## potassium bismuth selenide KBiSe2 [No. 160], (11-20) slab, slab thickness = 6.3 Å
PBEsol+D3(BJ) results
E_vac − E_CBM: 3.20 eV